Cu1 Sc2 Zn1 (space group P4/mmm, no. 123) | DFT (r2SCAN) | imaginary dielectric function ε2 (interband only) at 0.5 eV 57 | imaginary dielectric function ε2 (interband only) at 0.75 eV 21 | imaginary dielectric function ε2 (interband only) at 1 eV 9.7 | imaginary dielectric function ε2 (interband only) at 1.25 eV 13 | imaginary dielectric function ε2 (interband only) at 1.5 eV 11 | imaginary dielectric function ε2 (interband only) at 2 eV 11
In1 La6 Sb2 Te3 (space group C2/m, no. 12) | r²SCAN+rVV10 | DOS(EF) 0.38 per eV per atom
Ba1 O6 Sr2 U1 (space group Pc, no. 7) | r²SCAN with spin–orbit coupling | spin splitting ΔEVB 0.00 meV | valence-band spin-splitting coefficient α 0.07 eV Å | magnitude of the conduction-band spin splitting 0.00 meV
Y2NiIr3Si4 (space group P-4m2) | DFT (r2SCAN) | product of resistivity and electron mean free path along the least favourable axis 38.7 ×10⁻¹⁶ Ω m² | spin polarization of the current 13 %